Calculated properties

## MgO, vacancy–sodium defect pair (VMg–NaMg), charge 0, spin 3/2, about Cs symmetry, nucleus: Mg with 6 O at 2.00 to 2.22 Å, 4.7 Å from the atom with the most spin
PBEsol on HSE06 geometries results
remark: the isotropic part lacks core polarization
isotropic HFCC of magnesium-25: 0.89 MHz
anisotropic ²⁵Mg hyperfine coupling constant b (A∥ = a + 2b): -0.17 MHz